Calculated properties

We ran DFT (r2SCAN) on Mo at the (10-13)[1-210] symmetric tilt grain boundary of hcp Ru (substituting on the most compressed Ru site, one solute atom per 0.67 nm²) (remark: this method missed its lab check) and found that its segregation energy relative to a substitutional site in bulk Ru (negative = favorable segregation) is 0.09 eV.

We ran DFT (r2SCAN) on Ag at the coincidence-site-lattice interface Ru(0001)/β-Si3N4(0001) (substituting on the most open Ru site, one solute atom per 1.58 nm², matched at 25:3 surface cells, rotated by 30°, Si3N4 strained by 2.6% and 2.6%) (remark: not checked against measurements; an idealized interface, with no sites tried inside the Si3N4) and found that its segregation energy relative to a substitutional site in bulk Ru (negative = favorable segregation) is -1.54 eV.